Simulation summary

Within PBEsol, 4H-zinc monosulfide (P6<sub>3</sub>mc) (uniaxial [11-20] strain of -1%) is found to have a minimum optical phonon frequency ω<sub>min</sub> at the Γ point (imaginary modes negative) of 54.87 cm-1, a relative permittivity ε<sub>r</sub> (electronic contribution, averaged over directions) of 6.063 and a static refractive index n(0) averaged over directions of 2.462. Experiment gives unstrained ZnS (cubic) a refractive index of 2.368 (wavelength not clearly stated). Experiment gives unstrained ZnS (phase not stated) an electronic permittivity of 5.13 (square of refractive index).